Computed values

orthorhombic TiO₂ (titanium dioxide) in Pnma, #62, (001) face, thickness t = 13.5 Å by PBEsol -> average nearest-neighbor distance 1.834 Å, slab thickness d between the centres of the outermost atoms 12.32 Å, minimum atomic pair distance r_min 1.774 Å
TiSi in Cmmm, (010) surface, 4.2 Å film by PBE -> average nearest-neighbor distance 2.624 Å, slab thickness d between the centres of the outermost atoms 2.099 Å, minimum atomic pair distance r_min 2.612 Å
tetragonal ordered Cd₀.₂Zn₀.₈S (100) surface in I-4m2, #119, thickness t = 7.8 Å by PBE -> average nearest-neighbor distance 2.325 Å, slab thickness d between the centres of the outermost atoms 6.366 Å, minimum atomic pair distance r_min 2.288 Å
tetragonal ordered K₀.₅Na₀.₅Au (110) surface in P4/mmm, #123, thickness t = 10.7 Å by PBE -> average nearest-neighbor distance 3.071 Å, slab thickness d between the centres of the outermost atoms 8.444 Å, minimum atomic pair distance r_min 2.943 Å
CoPdGeSi in P21, (001) surface, 14.1 Å film by PBEsol -> average nearest-neighbor distance 2.356 Å, slab thickness d between the centres of the outermost atoms 13.37 Å, minimum atomic pair distance r_min 2.286 Å
hexagonal MoNbN₂ (11-20) surface in P-6m2, #187, thickness t = 8.8 Å by PBEsol -> average nearest-neighbor distance 2.086 Å, slab thickness d between the centres of the outermost atoms 7.299 Å, minimum atomic pair distance r_min 2.017 Å
orthorhombic Ta₂O₅ (tantala) in Cmmm, #65, (110) face, thickness t = 7.4 Å by PBEsol -> average nearest-neighbor distance 1.888 Å, slab thickness d between the centres of the outermost atoms 5.914 Å, minimum atomic pair distance r_min 1.834 Å
orthorhombic Al₃As₂Sb (100) surface in Imm2, #44, thickness t = 4.1 Å by PBEsol -> average nearest-neighbor distance 2.444 Å, slab thickness d between the centres of the outermost atoms 2.980 Å, minimum atomic pair distance r_min 2.402 Å
orthorhombic TiGeSi (010) surface in Fdd2, #43, thickness t = 10.8 Å by PBEsol -> average nearest-neighbor distance 2.569 Å, slab thickness d between the centres of the outermost atoms 8.869 Å, minimum atomic pair distance r_min 2.538 Å
Sc3In2AlN6 in C2/m, (100) surface, 20.3 Å film by PBE -> average nearest-neighbor distance 2.178 Å, slab thickness d between the centres of the outermost atoms 18.03 Å, minimum atomic pair distance r_min 2.084 Å
CaSb2 in P21/m, (010) surface, 10.7 Å film by PBE -> average nearest-neighbor distance 3.035 Å, slab thickness d between the centres of the outermost atoms 8.906 Å, minimum atomic pair distance r_min 2.838 Å
cubic Cu₃Co (110) surface in Fm-3m, #225, thickness t = 4.1 Å by PBE -> average nearest-neighbor distance 2.440 Å, slab thickness d between the centres of the outermost atoms 2.332 Å, minimum atomic pair distance r_min 2.422 Å
trigonal Ga₃Ni₂ (0001) surface in P-3m1, #164, thickness t = 14.8 Å by PBE -> average nearest-neighbor distance 2.454 Å, slab thickness d between the centres of the outermost atoms 13.35 Å, minimum atomic pair distance r_min 2.409 Å
alpha-strontium disilicide (001) surface, thickness t = 4.9 Å by r2SCAN -> average nearest-neighbor distance 2.609 Å, slab thickness d between the centres of the outermost atoms 3.500 Å, minimum atomic pair distance r_min 2.322 Å
Ti2Mo3 in C2/m, (100) surface, 6.3 Å film by PBEsol -> average nearest-neighbor distance 2.557 Å, slab thickness d between the centres of the outermost atoms 4.729 Å, minimum atomic pair distance r_min 2.474 Å
hcp nickel (0001) surface, thickness t = 4.0 Å by PBEsol -> average nearest-neighbor distance 2.407 Å, slab thickness d between the centres of the outermost atoms 1.950 Å, minimum atomic pair distance r_min 2.407 Å
SnMgIBr₅, 2D sheet by PBE -> average nearest-neighbor distance 2.695 Å, height difference Δz between the highest and lowest atoms 3.314 Å, lattice constant a 6.841 Å, cell length b 6.929 Å, mean Br–neighbor distance (2 nearest neighbors) 2.685 Å, mean I–neighbor distance (2 nearest neighbors) 2.903 Å
MoB4 in Immm, (110) surface, 5.1 Å film by PBE -> average nearest-neighbor distance 1.806 Å, slab thickness d between the centres of the outermost atoms 3.107 Å, minimum atomic pair distance r_min 1.692 Å
monoclinic SnTi₂ZrTe₈ in P2/m, #10, 2D sheet, number of layers: 1 by PBE+D3(BJ) -> average nearest-neighbor distance 2.802 Å, height difference Δz between the highest and lowest atoms 3.607 Å, lattice constant a 6.731 Å, cell length b 7.752 Å
monoclinic copper germanium sulfide (010) surface, thickness t = 11.3 Å by PBE -> average nearest-neighbor distance 2.257 Å, slab thickness d between the centres of the outermost atoms 9.861 Å, minimum atomic pair distance r_min 2.210 Å
tetragonal Al₂Ga₂InAs₅ (100) surface in I-4m2, #119, thickness t = 8.1 Å by PBEsol -> average nearest-neighbor distance 2.460 Å, slab thickness d between the centres of the outermost atoms 6.817 Å, minimum atomic pair distance r_min 2.422 Å
trigonal GaTlPAs (11-20) surface in P3m1, #156, thickness t = 10.2 Å by PBEsol -> average nearest-neighbor distance 2.450 Å, slab thickness d between the centres of the outermost atoms 9.110 Å, minimum atomic pair distance r_min 2.333 Å
rhombohedral GaInNAs (11-20) surface in R3m, #160, thickness t = 3.8 Å by PBE -> average nearest-neighbor distance 2.063 Å, slab thickness d between the centres of the outermost atoms 2.882 Å, minimum atomic pair distance r_min 1.868 Å
B2 MgAu (110) surface, thickness t = 13.8 Å by PBEsol -> average nearest-neighbor distance 2.794 Å, slab thickness d between the centres of the outermost atoms 11.63 Å, minimum atomic pair distance r_min 2.749 Å